Calculations on tetragonal BaGa₂Pt₄ in P4₂/mnm with DFT-r2SCAN yield a Drude plasma frequency of 4.11 eV, a root-mean-square Fermi velocity of 4.95 ×10⁵ m/s, a ρλ of 15.8 ×10⁻¹⁶ Ω m², a lowest plasma frequency ωp of 3.05 eV, a maximum plasma frequency of 5.67 eV and a ρ0λ along the best axis of 8.96 ×10⁻¹⁶ Ω m².
Calculations on La2InGa4Al3 in P-4m2 with DFT-r2SCAN yield a Drude plasma frequency of 4.06 eV, a root-mean-square Fermi velocity of 6.05 ×10⁵ m/s, a ρλ of 20.2 ×10⁻¹⁶ Ω m², a lowest plasma frequency ωp of 2.83 eV, a maximum plasma frequency of 4.56 eV and a ρ0λ along the best axis of 16.7 ×10⁻¹⁶ Ω m².
Calculations on tetragonal FeRuTaTi in P4mm with DFT-r2SCAN yield a Drude plasma frequency of 4.38 eV, a root-mean-square Fermi velocity of 4.41 ×10⁵ m/s, a ρλ of 12.0 ×10⁻¹⁶ Ω m², a lowest plasma frequency ωp of 4.30 eV, a maximum plasma frequency of 4.55 eV and a ρ0λ along the best axis of 10.7 ×10⁻¹⁶ Ω m².
Calculations on Cu10Ge3 in P63/m with DFT-r2SCAN yield a Drude plasma frequency of 5.53 eV, a root-mean-square Fermi velocity of 8.54 ×10⁵ m/s, a ρλ of 14.2 ×10⁻¹⁶ Ω m², a lowest plasma frequency ωp of 5.32 eV, a maximum plasma frequency of 5.63 eV and a ρ0λ along the best axis of 14.0 ×10⁻¹⁶ Ω m².